DFT results

With PBE, we obtain for the (101̄1) face of calcium magnesium antimonide CaMg₂Sb₂ [#164] (thickness t = 14.2 Å) a valence band maximum below the vacuum level of 4.96 eV. Calculations on the (001) face of SnSiGe₂ [#12] (d_slab = 7.1 Å, hydrogen termination) with PBE yield a valence band maximum below the vacuum level of 4.72 eV. Calculations on a sheet of monoclinic InSe [C2/m] (2 layers) with LAK yield a valence band maximum below the vacuum level of 5.70 eV. With WC, we obtain for the (111) face of cesium zirconium iodide Cs₂ZrI₆ [#225] (thickness t = 20.0 Å) a valence band maximum below the vacuum level of 5.51 eV. Calculations on the (010) face of gold sulfide Au₂S₃ [#43] (thickness t = 7.2 Å) with PBE yield a valence band maximum below the vacuum level of 5.26 eV. Calculations on a (001) film of NaAsF6 (about 8 Å thick (on the ordered crystal's own axes)) with LAK yield a valence band maximum below the vacuum level of 10.50 eV. Calculations on the (110) surface of Na3Cu2F5 [I4/mmm] (9.5 Å film) with PBEsol yield a valence band maximum below the vacuum level of 4.04 eV. With PBE+D3, we obtain for a nanosheet of indium gallium selenide In₅GaSe₆ [#8] (1 layer thick) (remark: doubtful) a valence band maximum below the vacuum level of 6.00 eV.